Calculated properties

compound  symmetry  case  method  remark  result
BN on Si-terminated tetragonal WSi$_{2}$(112)  -  -  rev-vdW-DF2  this method missed its lab check; the surface itself rearranges  formation energy relative to BH$_{3}$(g), NH$_{3}$(g) and H$_{2}$(g) -0.57 eV
O_i in a-In-Ga-Zn-O (In:Ga:Zn = 3:1:2)  -  at a site where it rests at charge 0 as a peroxide ion, with O bonded to In at 2.12 Å, In at 2.20 Å, and O bonded to Zn at 2.03 Å, In at 2.19 Å, In at 2.27 Å, Fermi level at the conduction band minimum, against ½O2  HSE  a learned potential made the glass; not checked against measurements, and a related check on crystals missed; one site in one model  E^f (q = 0) 1.07 eV; E^f (q = -2) -0.42 eV
gaseous GeH3Ph  -  name: phenylgermane  binary-encounter-Bethe (BEB) theory on Hartree-Fock orbitals with an ωB97M-V threshold  not checked against measurements  electron-impact total ionization cross section (TICS) at 10 eV 0.303 Å²; electron-impact total ionization cross section (TICS) at 12 eV 1.04 Å²; electron-impact total ionization cross section (TICS) at 15 eV 2.91 Å²; electron-impact total ionization cross section (TICS) at 20 eV 6.56 Å²; electron-impact total ionization cross section (TICS) at 30 eV 11.9 Å²; electron-impact total ionization cross section (TICS) at 50 eV 16.1 Å²
cubic W  Im$\bar{3}$m  interstitial H atom, most stable site, H next to 4 W, H taken from H2 gas  RPBE on rescaled r2SCAN geometries  -  dissolution energy neglecting zero-point vibrations 1.05 eV; impurity solution energy after r2SCAN zero-point correction 1.18 eV